Simulation summary

According to EAM (force field), L12 PdAu3 in Pm-3m has a G_Hill of 33.56 GPa, a Young's modulus E in the Hill approximation of 94.59 GPa, a C11 of 198.1 GPa, a C12 of 161.4 GPa, a C44 of 50.34 GPa and an isotropic Poisson ratio (VRH) of 0.409.